{"compound": "V3Ru4Zn", "space_group": "R-3m", "method": "N12", "density of electronic states g(E) within roughly 0.2 eV on either side of the Fermi level [states/eV per atom]": 0.754}
{"compound": "K2ZrTiO6", "space_group": "Cm", "method": "DD-r²SCANH", "theoretical direct band gap [eV]": 5.106}
{"compound": "Li7Au2", "space_group": "P-31m", "method": "DFT (r2SCAN)", "V/N [Å3/atom]": 17.1}
{"compound": "VWS2Se2", "space_group": "P-3m1", "method": "r²SCAN+D3(BJ)", "density ρ [g/cc]": 6.664, "average distance from each atom to its closest neighbor [Å]": 2.421, "unit cell dimension a [Å]": 3.238, "lattice parameter c [Å]": 25.07, "average V-site bond length (6 nearest neighbors) [Å]": 2.417}